RPBE + harmonic transition-state theory on rescaled r2SCAN geometries and vibrations predicts that Oᵢ migration in orthorhombic MoN (space group Pnma) (at rest O takes a site of N and pushes that atom out, in the fastest direction, along [010]) (remark: not checked against measurements; the lowest interstitial has a host atom off its site, which may take a high barrier to reach; in the undisturbed crystal it would dissolve less, bind to vacancies much more strongly and perhaps move faster; the small cell strains the saddle, raising its energy; one saddle of the network is mostly a move of host atoms, with an assumed prefactor; one hop wasn't confirmed by a DFT saddle, so a barrier may be higher; a lower path may have been missed; most of the impurity would be trapped at vacancies, so a measured diffusivity would be lower; reaching this path from the most stable site may cost more) has a log10 of the diffusion coefficient in m²/s at 100 °C of -38.7, a log10 of the diffusion coefficient in m²/s at 400 °C of -24.7, a log10 of the diffusion coefficient in m²/s at 800 °C of -18.2, an activation energy for diffusion from the Arrhenius slope at 400 °C of 2.33 eV and a log₁₀[D₀/(m² s⁻¹)] at 400 °C of -7.3.

r2SCAN + harmonic transition-state theory gives Brᵢ migration in cubic ZrN (space group Fm-3m) (at rest Br takes a site of N and pushes that atom out) (remark: not checked against measurements; the small cell strains the interstitial, raising its energy; the small cell strains the saddle, raising its energy; most of the impurity would be trapped at vacancies, so a measured diffusivity would be lower) a log10 of the diffusion coefficient in m²/s at 100 °C of -45.2, a log10 of the diffusion coefficient in m²/s at 400 °C of -28.2, a log10 of the diffusion coefficient in m²/s at 800 °C of -20.4, an activation energy for diffusion from the Arrhenius slope at 400 °C of 2.81 eV and a log₁₀[D₀/(m² s⁻¹)] at 400 °C of -7.2.

r2SCAN + harmonic transition-state theory predicts that Ar migration by the interstitial mechanism in Ir (space group Fm-3m) (remark: not checked against measurements; the small cell strains the interstitial, raising its energy; the small cell strains the saddle, raising its energy; most of the impurity would be trapped at vacancies, so a measured diffusivity would be lower) has a log10 of the diffusion coefficient in m²/s at 100 °C of -21.2, a log10 of the diffusion coefficient in m²/s at 400 °C of -14.5, a log10 of the diffusion coefficient in m²/s at 800 °C of -11.3, an activation energy for diffusion from the Arrhenius slope at 400 °C of 1.12 eV and a log₁₀[D₀/(m² s⁻¹)] at 400 °C of -6.0.

r2SCAN+rVV10 + harmonic transition-state theory on rescaled r2SCAN geometries and vibrations predicts that Clᵢ migration in hexagonal TaB₂ (space group P6/mmm) (in the slowest direction, nearly isotropic) (remark: not checked against measurements; the real crystal is probably full of vacancies, unlike this ideal one; the small cell strains the interstitial, raising its energy; the small cell strains the saddle, raising its energy; most of the impurity would be trapped at vacancies, so a measured diffusivity would be lower) has a log10 of the diffusion coefficient in m²/s at 100 °C of -20.6, a log10 of the diffusion coefficient in m²/s at 400 °C of -14.1, a log10 of the diffusion coefficient in m²/s at 800 °C of -11.2, an activation energy for diffusion from the Arrhenius slope at 400 °C of 1.06 eV and a log₁₀[D₀/(m² s⁻¹)] at 400 °C of -6.2.

PBEsol + harmonic transition-state theory on rescaled r2SCAN geometries and vibrations gives I migration by the interstitial mechanism in RhAl (space group Pm-3m) (remark: not checked against measurements; the small cell strains the interstitial, raising its energy; the small cell strains the saddle, raising its energy; most of the impurity would be trapped at vacancies, so a measured diffusivity would be lower) a log10 of the diffusion coefficient in m²/s at 100 °C of -17.0, a log10 of the diffusion coefficient in m²/s at 400 °C of -12.6, a log10 of the diffusion coefficient in m²/s at 800 °C of -10.6, an activation energy for diffusion from the Arrhenius slope at 400 °C of 0.73 eV and a log₁₀[D₀/(m² s⁻¹)] at 400 °C of -7.2.

PBEsol + harmonic transition-state theory on rescaled r2SCAN geometries and vibrations predicts that Iᵢ migration in tetragonal TiAl₃ (space group I4/mmm) (at rest I takes a site of Al and pushes that atom out, in the slowest direction, nearly isotropic) (remark: not checked against measurements; the lowest interstitial has a host atom off its site, which may take a high barrier to reach; a lower, broken-up form of the interstitial isn't counted; the small cell strains the saddle, raising its energy; one saddle of the network is mostly a move of host atoms, with an assumed prefactor; a lower path may have been missed; most of the impurity would be trapped at vacancies, so a measured diffusivity would be lower; reaching this path from the most stable site may cost more) has a log10 of the diffusion coefficient in m²/s at 100 °C of -37.3, a log10 of the diffusion coefficient in m²/s at 400 °C of -23.8, a log10 of the diffusion coefficient in m²/s at 800 °C of -17.5, an activation energy for diffusion from the Arrhenius slope at 400 °C of 2.25 eV and a log₁₀[D₀/(m² s⁻¹)] at 400 °C of -6.9.

r2SCAN + harmonic transition-state theory gives Pᵢ migration in tetragonal MoSi₂ (space group I4/mmm) (on the way P takes a site of Si and pushes that atom out, in the slowest direction, within the (001) plane) (remark: not checked against measurements; most of the impurity would be trapped at vacancies, so a measured diffusivity would be lower) a log10 of the diffusion coefficient in m²/s at 100 °C of -25.6, a log10 of the diffusion coefficient in m²/s at 400 °C of -17.2, a log10 of the diffusion coefficient in m²/s at 800 °C of -13.3, an activation energy for diffusion from the Arrhenius slope at 400 °C of 1.40 eV and a log₁₀[D₀/(m² s⁻¹)] at 400 °C of -6.7.

r2SCAN + harmonic transition-state theory predicts that He migration by the interstitial mechanism in RuO2 (space group P42/mnm) (in the fastest direction, along [001]) (remark: not checked against measurements; run without spin, though r2SCAN would give the crystal moments; rough, as the barrier is comparable to kT) has a log10 of the diffusion coefficient in m²/s at 100 °C of -8.0, a log10 of the diffusion coefficient in m²/s at 400 °C of -7.5, a log10 of the diffusion coefficient in m²/s at 800 °C of -7.2, an activation energy for diffusion from the Arrhenius slope at 400 °C of 0.08 eV and a log₁₀[D₀/(m² s⁻¹)] at 400 °C of -6.8.

r2SCAN + harmonic transition-state theory predicts that an additional N atom in a-Ru₇₂B₂₈ (mean over cells, no tunneling) (remark: not checked against measurements; a most stable site has a host atom moved to another place, and a lower one may have been missed; an unconverged hop may be higher; for H in metallic glasses such barriers are mostly above the measured ones; a learned potential made the glass; may be off by several orders of magnitude) has a log₁₀ D (D in m²/s) at 25 °C of -35.0, a log₁₀ D (D in m²/s) at 100 °C of -29.3 and a log₁₀ D (D in m²/s) at 400 °C of -19.2.

RPBE + harmonic transition-state theory on rescaled r2SCAN geometries and vibrations predicts that an extra O atom in amorphous W39Si23N38 (mean over cells, no tunneling) (remark: not checked against measurements; a most stable site has a host atom moved to another place, and a lower one may have been missed; a site's energy may be too low, if the glass itself settled; a cell of the glass isn't fully settled; the settled glass's own saddles weren't calculated, which makes the barrier unsure; a lower path may have been missed; for H in metallic glasses such barriers are mostly above the measured ones; a learned potential made the glass; may be off by several orders of magnitude) has a log₁₀ D (D in m²/s) at 25 °C of -61.2, a log₁₀ D (D in m²/s) at 100 °C of -50.2 and a log₁₀ D (D in m²/s) at 400 °C of -30.7.

r2SCAN + harmonic transition-state theory predicts that an additional F atom in a-TaN (mean over cells, no tunneling) (remark: not checked against measurements; a most stable site has a host atom moved to another place, and a lower one may have been missed; an unconverged hop may be higher; leaves out a cell with no converged saddle; for H in metallic glasses such barriers are mostly above the measured ones; a learned potential made the glass; may be off by several orders of magnitude) has a log₁₀ D (D in m²/s) at 25 °C of -59.1, a log₁₀ D (D in m²/s) at 100 °C of -48.6 and a log₁₀ D (D in m²/s) at 400 °C of -30.0.

RPBE + harmonic transition-state theory on rescaled r2SCAN geometries and vibrations gives Pᵢ migration in cubic OsAl (space group Pm-3m) (remark: not checked against measurements; most of the impurity would be trapped at vacancies, so a measured diffusivity would be lower) a log10 of the diffusion coefficient in m²/s at 100 °C of -13.1, a log10 of the diffusion coefficient in m²/s at 400 °C of -10.0, a log10 of the diffusion coefficient in m²/s at 800 °C of -8.5, an activation energy for diffusion from the Arrhenius slope at 400 °C of 0.52 eV and a log₁₀[D₀/(m² s⁻¹)] at 400 °C of -6.1.